{"formula": "LiAlS2 (lithium aluminum disulfide)", "sg": "I-42d", "xc": "the Bethe-Salpeter equation (on r²SCAN's bands)", "BSE-calculated electron–hole binding energy of the lowest-lying spin-singlet exciton [eV]": 0.287, "energy of the lowest singlet exciton relative to the lowest triplet [meV]": 60.4}
{"formula": "Cs4K2O6", "sg": "Immm", "case": "gap: HSE06", "xc": "the Bethe-Salpeter equation (on r²SCAN's bands)", "BSE-calculated electron–hole binding energy of the lowest-lying spin-singlet exciton [eV]": 1.329, "E(first bright exciton) − E(S1) [meV]": 0.000, "total oscillator strength f_tot of the first bright exciton [per nm³]": 0.11, "lowest bright exciton oscillator strength for optimally polarised light [per nm³]": 0.3, "energy of the lowest singlet exciton relative to the lowest triplet [meV]": 876.0}
{"formula": "cubic perovskite CsCaF3", "sg": "Pm-3m", "xc": "the Bethe-Salpeter equation (on r²SCAN's bands)", "BSE-calculated electron–hole binding energy of the lowest-lying spin-singlet exciton [eV]": 1.365, "E(first bright exciton) − E(S1) [meV]": 0.000, "total oscillator strength f_tot of the first bright exciton [per nm³]": 22.59, "lowest bright exciton oscillator strength for optimally polarised light [per nm³]": 22.6, "energy of the lowest singlet exciton relative to the lowest triplet [meV]": 302.1}
{"formula": "Be3F9KMg", "sg": "P-6c2", "xc": "the Bethe-Salpeter equation (on r²SCAN's bands)", "BSE-calculated electron–hole binding energy of the lowest-lying spin-singlet exciton [eV]": 1.966, "E(first bright exciton) − E(S1) [meV]": 20, "splitting between the lowest singlet and the first non-dark singlet [meV]": 20, "total oscillator strength f_tot of the first bright exciton [per nm³]": 0.31, "lowest bright exciton oscillator strength for optimally polarised light [per nm³]": 0.9, "energy of the lowest singlet exciton relative to the lowest triplet [meV]": 144.5}
{"formula": "LiAuF4 (lithium tetrafluoroaurate)", "sg": "C2/m", "xc": "the Bethe-Salpeter equation (on r²SCAN's bands)", "BSE-calculated electron–hole binding energy of the lowest-lying spin-singlet exciton [eV]": 3.739, "energy of the lowest singlet exciton relative to the lowest triplet [meV]": 476.4}
{"formula": "LiBO2", "sg": "Pna21", "xc": "the Bethe-Salpeter equation (on r²SCAN's bands)", "BSE-calculated electron–hole binding energy of the lowest-lying spin-singlet exciton [eV]": 1.429, "E(first bright exciton) − E(S1) [meV]": 195, "splitting between the lowest singlet and the first non-dark singlet [meV]": 195, "energy of the lowest singlet exciton relative to the lowest triplet [meV]": 249.6}
{"formula": "CsCH3", "sg": "P63mc", "case": "gap: HSE06", "xc": "the Bethe-Salpeter equation (on r²SCAN's bands)", "BSE-calculated electron–hole binding energy of the lowest-lying spin-singlet exciton [eV]": 0.771, "E(first bright exciton) − E(S1) [meV]": 0.000, "total oscillator strength f_tot of the first bright exciton [per nm³]": 1.19, "lowest bright exciton oscillator strength for optimally polarised light [per nm³]": 3.6, "energy of the lowest singlet exciton relative to the lowest triplet [meV]": 176.4}
{"formula": "F6RbSrY", "sg": "P-6", "xc": "the Bethe-Salpeter equation (on r²SCAN's bands)", "BSE-calculated electron–hole binding energy of the lowest-lying spin-singlet exciton [eV]": 1.437, "E(first bright exciton) − E(S1) [meV]": 40, "energy of the lowest singlet exciton relative to the lowest triplet [meV]": 151.3}
{"formula": "LiYSiO4", "sg": "Pnma", "xc": "the Bethe-Salpeter equation (on r²SCAN's bands)", "BSE-calculated electron–hole binding energy of the lowest-lying spin-singlet exciton [eV]": 0.797, "E(first bright exciton) − E(S1) [meV]": 196, "splitting between the lowest singlet and the first non-dark singlet [meV]": 196, "total oscillator strength f_tot of the first bright exciton [per nm³]": 0.18, "lowest bright exciton oscillator strength for optimally polarised light [per nm³]": 0.5, "energy of the lowest singlet exciton relative to the lowest triplet [meV]": 67.8}
{"formula": "BeCO3", "sg": "P3121", "case": "gap: G0W0", "xc": "the Bethe-Salpeter equation (on r²SCAN's bands)", "BSE-calculated electron–hole binding energy of the lowest-lying spin-singlet exciton [eV]": 3.297, "E(first bright exciton) − E(S1) [meV]": 1389, "total oscillator strength f_tot of the first bright exciton [per nm³]": 0.26, "lowest bright exciton oscillator strength for optimally polarised light [per nm³]": 0.8, "energy of the lowest singlet exciton relative to the lowest triplet [meV]": 328.5}
{"formula": "Ca2O6SrW", "sg": "Pc", "case": "gap: HSE06", "xc": "the Bethe-Salpeter equation (on r²SCAN's bands)", "BSE-calculated electron–hole binding energy of the lowest-lying spin-singlet exciton [eV]": 1.444, "E(first bright exciton) − E(S1) [meV]": 581, "splitting between the lowest singlet and the first non-dark singlet [meV]": 430, "total oscillator strength f_tot of the first bright exciton [per nm³]": 0.32, "lowest bright exciton oscillator strength for optimally polarised light [per nm³]": 1.0, "energy of the lowest singlet exciton relative to the lowest triplet [meV]": 360.0}
{"formula": "LiN6Na2O2Sc", "sg": "C2/m", "xc": "the Bethe-Salpeter equation (on r²SCAN's bands)", "BSE-calculated electron–hole binding energy of the lowest-lying spin-singlet exciton [eV]": 2.522, "E(first bright exciton) − E(S1) [meV]": 2237, "splitting between the lowest singlet and the first non-dark singlet [meV]": 2237, "total oscillator strength f_tot of the first bright exciton [per nm³]": 0.33, "lowest bright exciton oscillator strength for optimally polarised light [per nm³]": 1.0, "energy of the lowest singlet exciton relative to the lowest triplet [meV]": 959.2}
{"formula": "Cs2HfF6 (cesium hexafluorohafnate)", "sg": "Fm-3m", "xc": "the Bethe-Salpeter equation (on r²SCAN's bands)", "BSE-calculated electron–hole binding energy of the lowest-lying spin-singlet exciton [eV]": 3.238, "E(first bright exciton) − E(S1) [meV]": 97, "total oscillator strength f_tot of the first bright exciton [per nm³]": 0.54, "lowest bright exciton oscillator strength for optimally polarised light [per nm³]": 0.5, "energy of the lowest singlet exciton relative to the lowest triplet [meV]": 375.4}
{"formula": "TiO2 (titanium dioxide)", "sg": "C2/m", "expt.": "TiO2 (rutile, P42/mnm): exciton binding energy = 6 meV", "xc": "the Bethe-Salpeter equation (on r²SCAN's bands)", "BSE-calculated electron–hole binding energy of the lowest-lying spin-singlet exciton [eV]": 0.841, "E(first bright exciton) − E(S1) [meV]": 0.000, "splitting between the lowest singlet and the first non-dark singlet [meV]": 0.000, "total oscillator strength f_tot of the first bright exciton [per nm³]": 0.32, "lowest bright exciton oscillator strength for optimally polarised light [per nm³]": 1.0, "energy of the lowest singlet exciton relative to the lowest triplet [meV]": 39.3}
{"formula": "CsCdBr3", "sg": "Pnma", "xc": "the Bethe-Salpeter equation (on r²SCAN's bands)", "BSE-calculated electron–hole binding energy of the lowest-lying spin-singlet exciton [eV]": 0.579}
{"formula": "BiCs4IO3", "sg": "P3m1", "xc": "the Bethe-Salpeter equation (on r²SCAN's bands)", "BSE-calculated electron–hole binding energy of the lowest-lying spin-singlet exciton [eV]": 1.225, "E(first bright exciton) − E(S1) [meV]": 0.000, "total oscillator strength f_tot of the first bright exciton [per nm³]": 0.48, "lowest bright exciton oscillator strength for optimally polarised light [per nm³]": 0.7, "energy of the lowest singlet exciton relative to the lowest triplet [meV]": 565.1}
{"formula": "K3BP2", "sg": "P42/mnm", "case": "gap: HSE06", "xc": "the Bethe-Salpeter equation (on r²SCAN's bands)", "BSE-calculated electron–hole binding energy of the lowest-lying spin-singlet exciton [eV]": 0.742, "E(first bright exciton) − E(S1) [meV]": 542, "total oscillator strength f_tot of the first bright exciton [per nm³]": 2.37, "lowest bright exciton oscillator strength for optimally polarised light [per nm³]": 3.6, "energy of the lowest singlet exciton relative to the lowest triplet [meV]": 421.2}
{"formula": "HfO4Sn", "sg": "Pnc2", "xc": "the Bethe-Salpeter equation (on r²SCAN's bands)", "BSE-calculated electron–hole binding energy of the lowest-lying spin-singlet exciton [eV]": 0.328, "E(first bright exciton) − E(S1) [meV]": 122}
{"formula": "KSiBO4", "sg": "P63", "case": "gap: HSE06", "xc": "the Bethe-Salpeter equation (on r²SCAN's bands)", "BSE-calculated electron–hole binding energy of the lowest-lying spin-singlet exciton [eV]": 0.965, "energy of the lowest singlet exciton relative to the lowest triplet [meV]": 108.9}
{"formula": "CaTiF6", "sg": "Fm-3m", "xc": "the Bethe-Salpeter equation (on r²SCAN's bands)", "BSE-calculated electron–hole binding energy of the lowest-lying spin-singlet exciton [eV]": 3.918, "E(first bright exciton) − E(S1) [meV]": 1123, "total oscillator strength f_tot of the first bright exciton [per nm³]": 3.60, "lowest bright exciton oscillator strength for optimally polarised light [per nm³]": 3.6, "energy of the lowest singlet exciton relative to the lowest triplet [meV]": 271.9}
{"formula": "CsRbTe", "sg": "Pnma", "case": "gap: HSE06", "xc": "the Bethe-Salpeter equation (on r²SCAN's bands)", "BSE-calculated electron–hole binding energy of the lowest-lying spin-singlet exciton [eV]": 0.334, "E(first bright exciton) − E(S1) [meV]": 88}
{"formula": "Sc2Hf5O13", "sg": "P1", "case": "gap: HSE06", "xc": "the Bethe-Salpeter equation (on r²SCAN's bands)", "BSE-calculated electron–hole binding energy of the lowest-lying spin-singlet exciton [eV]": 0.848, "E(first bright exciton) − E(S1) [meV]": 193, "total oscillator strength f_tot of the first bright exciton [per nm³]": 0.24, "lowest bright exciton oscillator strength for optimally polarised light [per nm³]": 0.7, "energy of the lowest singlet exciton relative to the lowest triplet [meV]": 36.1}
{"formula": "LiBF4 (lithium tetrafluoroborate)", "sg": "I41/amd", "case": "gap: G0W0", "xc": "the Bethe-Salpeter equation (on r²SCAN's bands)", "BSE-calculated electron–hole binding energy of the lowest-lying spin-singlet exciton [eV]": 2.133, "E(first bright exciton) − E(S1) [meV]": 515, "splitting between the lowest singlet and the first non-dark singlet [meV]": 515, "total oscillator strength f_tot of the first bright exciton [per nm³]": 3.70, "lowest bright exciton oscillator strength for optimally polarised light [per nm³]": 5.5, "energy of the lowest singlet exciton relative to the lowest triplet [meV]": 312.8}
{"formula": "LT-LCO", "xc": "the Bethe-Salpeter equation (on r²SCAN's bands)", "BSE-calculated electron–hole binding energy of the lowest-lying spin-singlet exciton [eV]": 1.365, "E(first bright exciton) − E(S1) [meV]": 950, "energy of the lowest singlet exciton relative to the lowest triplet [meV]": 670.4}